Simulation summary

## ZnInGaO$_{4}$ (space group R3m, rhombohedral), B atom occupying a Zn lattice site, ordered host, defect in charge state +1
hybrid DFT (HSE06) results
remark: its small supercell probably lowers the symmetry
B-O bond length (2 nearest O atoms): 1.54 angstrom
k$_{stretch}$(B–O) for the 2 nearest O atoms: 3.6 eV/Å²
distance from B to each of its 3rd to 4th closest O neighbors: 1.56 angstrom
B–O stretching force constant for the 3rd to 4th nearest O atoms: 2.2 eV/Å²
5th shortest B–O interatomic distance: 2.81 angstrom
k$_{stretch}$(B–O) for the 5th nearest O: -0.7 eV/Å²

## m-ZrO$_{2}$, B atom occupying a Zr lattice site, relaxed off-site B, interstitial–vacancy-like configuration, defect charge -1
DFT-PBEsol results
d(B–O) for the 6th closest O atom among the neighbours of B and of its initial site: 3.25 angstrom
B–O bond-stretching force constant (6th closest O atom among the neighbours of B and of its original site): -0.8 eV/Å²
d(B–O) for the 7th–8th nearest O atoms among those neighbouring B or its original site: 3.31 angstrom
B–O bond-stretching force constant (7th to 8th closest O atoms among the neighbours of B and of its original site): -0.6 eV/Å²

## zincite (ZnO), B atom occupying a Zn lattice site, in the q = +1 charge state
DFT (r2SCAN) results
d(B–O) to the closest O atom: 1.53 angstrom
radial force constant of the shortest B–O pair: 4.5 eV/Å²
distance from B to each of its 2nd to 4th closest O neighbours: 1.53 angstrom
B–O stretching force constant for the 2nd to 4th nearest O atoms: 4.2 eV/Å²